DFT results

Compound & System & Method & Average bond length for the stretching mode [Å] \\
\hline
α-quartz SiO2(10-10) surface with 7.6 vicinal silanols/nm² & band of the Si-O stretch of OH bonded to Si (the lower in wavenumber of 2 such; 5 modes per cell), cell covering 1.3 square nanometres & rev-vdW-DF2 & 1.647 \\